First-principles data

- WAl12 in Im-3, (001) surface, 11.3 Å film: PBEsol surface energy per unit area 1.3 J/m2
- Co2FeAl(110) in Fm-3m, 8.0 Å film: PBEsol surface energy per unit area 2.6 J/m2